Computed values

HSE predicts that Lu2Si2O7 (space group Fd-3m) has a formation enthalpy of -3.21 eV/atom.
GGA-PBEsol gives Sc3CsO5 (space group Pmmm, No. 47) a formation enthalpy of -3.21 eV/atom.
r²SCAN+U+rVV10 gives Cu19O10 (space group P2/m, No. 10) a formation enthalpy of -0.55 eV/atom.
r²SCAN+rVV10 gives Ga3O4F (space group P-3, No. 147) a formation enthalpy of -2.24 eV/atom.
r²SCAN+rVV10 gives In4SeS4 (space group Cm, No. 8) a formation enthalpy of -0.70 eV/atom.
r²SCAN gives CdTi3 (space group Pm-3n, No. 223) a formation enthalpy of 0.01 eV/atom.
r²SCAN gives Tc3V2Ti (space group P4/mmm, No. 123) a formation enthalpy of -0.49 eV/atom.
r²SCAN predicts that SnIn5Cu3 (space group P3m1, No. 156) has a formation enthalpy of -0.06 eV/atom.
r²SCAN gives SnNb2Ti4B10S2 (space group P-3m1, No. 164) a formation enthalpy of -1.00 eV/atom.
r²SCAN gives TcCuO4 (space group I41/a, No. 88) a formation enthalpy of -1.23 eV/atom.
r²SCAN gives Pb3Zr10B16 (space group P3m1, No. 156) a formation enthalpy of -0.90 eV/atom.
r²SCAN+rVV10 gives AlInSiTe4 (space group I222, No. 23) a formation enthalpy of -0.29 eV/atom.
r²SCAN gives CoGe (space group Pnma, No. 62) a formation enthalpy of -0.10 eV/atom.
r²SCANh predicts that Mg15CaGe16AsN31 (space group P1, No. 1) has a formation enthalpy of -0.68 eV/atom.
r²SCAN gives Al2Ni3La (space group P4/nmm, No. 129) a formation enthalpy of -0.40 eV/atom.
r²SCAN gives Ta2CuO6 (space group P1, No. 1) a formation enthalpy of -2.52 eV/atom.
r²SCAN predicts that AlNb15C16 (space group Im-3m, No. 229) has a formation enthalpy of -0.58 eV/atom.
r²SCAN gives Nb6Zr13C18O2 (space group R-3m, No. 166) a formation enthalpy of -1.09 eV/atom.
r²SCAN gives Ge2Nb3Te5 (space group Pm-3m) a formation enthalpy of -0.31 eV/atom.
HSEsol predicts that InSrBS4 (space group I222, No. 23) has a formation enthalpy of -1.07 eV/atom.
r²SCAN+U gives Sc2MnO4 (space group Fd-3m, No. 227) a formation enthalpy of -3.38 eV/atom.
r²SCAN gives GaVTiC (space group P63mc, No. 186) a formation enthalpy of -0.72 eV/atom.
r²SCAN+rVV10 gives NaSiSe2 (space group P2/c, No. 13) a formation enthalpy of -0.85 eV/atom.
r²SCAN+rVV10 gives Mg3Cs2S4 (space group Ibam, No. 72) a formation enthalpy of -1.64 eV/atom.